Simulation summary

| Compound | Space group | Theory | Remark | Result |
|---|---|---|---|---|
| AlCuY | C2/m | MACE-MPA-0 (machine-learned potential) | - | K0 72 GPa |
| Ti2ZrHf3N6 | P-6m2 | MS-PBEl | - | enthalpy of formation -1.6 eV/atom |
| HfZrSnSe5Te | Cm | r2SCAN+rVV10+SOC | - | mixing enthalpy with respect to Cm Hf2SnSe5Te and Cm Zr2SnSe5Te -0.981 meV per atom |
| CuZrMg2 | I4/mmm | hybrid DFT (HSE06) | without LO-TO splitting | top zone-centre optical mode 263 cm-1 |